Calculated properties

ferroelectric Pca2_1 HfO2(111) film sandwiched between Co(0001) electrodes under short-circuit conditions, 6 cation monolayers, misfit taken up by straining the hcp Co, atomically abrupt interfaces, no domain walls, polarization referred to the cubic fluorite structure by r²SCAN+rVV10 (remark: not checked against measurements; an electrode reconstructed) => P_⊥(mid-film)/P_⊥(bulk) 105 %
shorted capacitor of wurtzite Al0.67Sc0.33N (0001) on Pt(111) and under Ti(0001), 8 cation planes thick, ordered alloy with zigzag chains of the rarer cation, fcc Pt and hcp Ti strained to fit the film, single domain, polarized toward the top interface by r²SCAN+rVV10 (remark: not checked against measurements; an electrode reconstructed; an interface reacted) => P_⊥(mid-film)/P_⊥(bulk) 94 %
shorted capacitor of wurtzite Al0.67Sc0.33N (0001) on Pt(111) and under W-ended WN(0001), 8 cation planes thick, ordered alloy with zigzag chains of the rarer cation, fcc Pt and NiAs-type WN strained to fit the film, abrupt single-domain model, polarized toward the top interface by r²SCAN+rVV10 (remark: not checked against measurements) => P_⊥(mid-film)/P_⊥(bulk) 98 %
wurtzite Al0.67Sc0.33N(0001) film sandwiched between Ti-terminated TiN(111) electrodes under short-circuit conditions, 8 cation planes thick, ordered alloy with zigzag chains of the rarer cation, rock-salt TiN strained to fit the film, abrupt single-domain model, with 1/3 N removed and 1/3 O added for each outermost cation at its top interface, polarized away from the top interface by r²SCAN+rVV10 (remark: not checked against measurements; the electrode is strained by up to 5.6%) => P_⊥(mid-film)/P_⊥(bulk) 107 %